Simulation summary

| compound | space group | case | functional | mean atomic volume [Å3/atom] |
|---|---|---|---|---|
| Mn$_{2}$CaPAs | P3m1, no. 156 | at 4 GPa | DFT (PBE) | 18.5 |